{"formula": "amorphous form of InGaZnO4", "case": "O atom (bonded to 1 In and 3 Ga; 3.83 Å from the defect) at interstitial H (charge -1; as H on metal; nearest metals Zn at 1.6 Å, Ga at 1.7 Å, Zn at 3.0 Å, Zn at 3.2 Å and Ga at 3.3 Å)", "xc": "DFT-r2SCAN", "remark": "such values missed their lab check; a learned potential made the glass; usually not the lowest form at this charge", "quadrupole coupling C_Q of ¹⁷O [MHz]": 1.90, "field-gradient asymmetry η": 0.34}
{"formula": "a-In–Ga–Zn–O with cation ratio In:Ga:Zn = 3:1:2", "case": "O atom (bonded to 3 In and 1 Zn at 2.13 to 2.20 Å), defect-free, melt-quenched sample 7", "xc": "r²SCAN with semicore states", "remark": "such values missed their lab check; a learned potential made the glass; the sign means little, as η is near 1", "quadrupole coupling C_Q of ¹⁷O [MHz]": 1.24}
{"formula": "a-In–Ga–Zn–O with cation ratio In:Ga:Zn = 1:1:4", "case": "O atom (bonded to 1 Ga and 2 Zn; 3.49 Å from the defect) at interstitial H (charge +1; as a hydroxyl; nearest metals Zn at 2.3 Å, Zn at 2.4 Å, Zn at 2.5 Å, Zn at 2.6 Å and In at 2.7 Å)", "xc": "HSE06 on r²SCAN geometries", "remark": "such values missed their lab check; a learned potential made the glass", "quadrupole coupling C_Q of ¹⁷O [MHz]": 5.46}
{"formula": "amorphous ternary oxide containing indium and gallium in a mole ratio of 3 to 1", "case": "O atom (bonded to 4 In; 3.98 Å from the defect) at an O vacancy holding one H (charge -1; as H on metal; the missing O was bonded to 3 In and 1 Ga; nearest metals Ga at 1.3 Å, In at 1.7 Å, In at 2.6 Å, In at 2.6 Å and In at 3.7 Å)", "xc": "LAK on r²SCAN geometries", "remark": "such values missed their lab check; a learned potential made the glass; metals trap two of the electrons, and in HSE06 such forms are almost never as stable as charge +1", "quadrupole coupling C_Q of ¹⁷O [MHz]": 1.53}
{"formula": "a-In–Ga–Zn–O with cation ratio In:Ga:Zn = 1:2:1", "case": "O atom (bonded to 2 In and 1 Ga at 1.84 to 2.13 Å), defect-free, melt-quenched sample 3", "xc": "HSE06 on r²SCAN geometries", "remark": "such values missed their lab check; a learned potential made the glass; the sign means little, as η is near 1", "quadrupole coupling C_Q of ¹⁷O [MHz]": 5.04}